DFT results

atomic O adsorbed on α-cristobalite SiO2(101) with 4.9 Si-H per nm² (coverage 0.61 per nm²) was studied in RPBE-D3//r2SCAN+rVV10 (remark: not checked against measurements; at best metastable, as a reacted form is lower in r2SCAN+rVV10; a bond of the surface opens), where its E_ads (negative for stable adsorption) equals -1.30 eV and its E(adsorbate/surface) − E(surface) − ½E(O₂) equals 1.59 eV.
CO₂ on O-precovered Mo(110) (6.2 O/nm²) (A = 1.12 nm²) was studied in rev-vdW-DF2 (remark: this method missed its lab check on clean surfaces), where its adsorption energy (negative values indicate binding) equals -0.92 eV and its shift in adsorption energy vs. the clean surface (positive if weaker) equals 0.63 eV.
SiH3(NMe2) adsorbed on Si(100)-(2×1), with one H on each dimer atom (not dissociated, surface concentration 0.85E14 cm-2) was studied in ωB97M-V//r2SCAN+rVV10 (remark: not checked against measurements), where its E_ads (negative for stable adsorption) equals -0.46 eV.
HfCl4 adsorbed on hydroxylated monoclinic HfO2(-111), with 2.3 terminal OH, 2.3 bridging OH and 2.3 H2O per nm² (coverage 0.76 per nm², intact) was studied in ωB97M-V//r2SCAN+rVV10 (remark: not checked against measurements; a bond of the surface opens), where its E_ads (negative for stable adsorption) equals -3.05 eV.
SnCl4 adsorbed on bare α-Al2O3(0001) (coverage 0.73 per nm², intact) was studied in rev-vdW-DF2//r2SCAN+rVV10 (remark: not checked against measurements; partly dissociated, with a bond stretched by over 18%; at best metastable, as a reacted form is lower in r2SCAN+rVV10), where its E_ads (negative for stable adsorption) equals -2.30 eV.
acetylacetone (enol) adsorbed on fluorinated bixbyite Y2O3(111), with 3.1 bridging F per nm² (coverage 0.52 per nm², intact) was studied in r2SCAN+rVV10 (remark: not checked against measurements; at best metastable, as a reacted form is lower in r2SCAN+rVV10), where its E_ads (negative for stable adsorption) equals -1.63 eV.
adsorbed BHF₂ on Ru(0001) was studied in rev-vdW-DF2 (remark: this method missed its lab check), where its adsorption energy (negative values indicate binding) equals -0.98 eV and its formation energy relative to HF(g), BH₃(g) and H₂(g) equals -3.93 eV.